Calculated properties

compound, symmetry, functional, result
TiMo, No. 65, r2SCAN, nearest neighbours (Ti–Mo) 2.67 Å; nearest neighbours (Mo–Mo) 2.74 Å
FePaV2O8, No. 8, r2SCAN+U, nearest neighbours (V–O) 1.62 Å; nearest neighbours (Fe–O) 2.03 Å; nearest neighbours (Pa–O) 2.10 Å
NaGaWO5, No. 15, r2SCAN, nearest neighbours (Ga–O) 1.82 Å; nearest neighbours (W–O) 1.89 Å; nearest neighbours (Na–O) 2.40 Å
NH4InBr3, P-1, r2SCAN+rVV10, nearest neighbours (N–H) 1.03 Å; nearest neighbours (H–Br) 2.40 Å; nearest neighbours (In–Br) 2.67 Å
W4BeB3, No. 25, r2SCAN, nearest neighbours (B–B) 1.88 Å; nearest neighbours (Be–B) 1.92 Å; nearest neighbours (W–B) 2.34 Å; nearest neighbours (W–Be) 2.34 Å
La2SnP, Cmcm, r2SCAN+rVV10, nearest neighbours (La–P) 2.87 Å; nearest neighbours (Sn–Sn) 2.97 Å
Ca3Ag2Al4, No. 12, r2SCAN, nearest neighbours (Al–Al) 2.67 Å; nearest neighbours (Ag–Al) 2.70 Å; nearest neighbours (Ca–Ag) 3.11 Å; nearest neighbours (Ca–Al) 3.11 Å
CaRhPdSn2, No. 129, r2SCAN, nearest neighbours (Rh–Sn) 2.60 Å; nearest neighbours (Pd–Sn) 2.63 Å; nearest neighbours (Ca–Sn) 3.37 Å
LiTlCoF6, No. 102, r2SCAN+U, nearest neighbours (Co–F) 2.03 Å; nearest neighbours (Li–F) 2.03 Å; nearest neighbours (Tl–F) 2.16 Å
BaAu2Si, No. 6, r2SCAN, nearest neighbours (Au–Si) 2.39 Å; nearest neighbours (Ba–Au) 3.33 Å
Co3RhGa4, Pmmm, r2SCAN, nearest neighbours (Co–Ga) 2.44 Å; nearest neighbours (Rh–Ga) 2.51 Å
FeInO, No. 123, r2SCAN+rVV10, nearest neighbours (Fe–O) 2.02 Å; nearest neighbours (In–In) 2.86 Å
Ca2SBr2, No. 166, r2SCAN+rVV10, nearest neighbours (Ca–Br) 2.87 Å; nearest neighbours (Ca–S) 2.87 Å
Sc11Ru4Sn9, No. 65, r2SCAN, nearest neighbours (Sc–Ru) 2.62 Å; nearest neighbours (Ru–Sn) 2.80 Å; nearest neighbours (Sc–Sn) 2.98 Å
η-W3Co3N, -, r2SCAN, nearest neighbours (W–N) 2.11 Å; nearest neighbours (Co–Co) 2.36 Å
Hf3Ti2Al, No. 65, r2SCAN, nearest neighbours (Hf–Al) 2.95 Å; nearest neighbours (Hf–Ti) 2.95 Å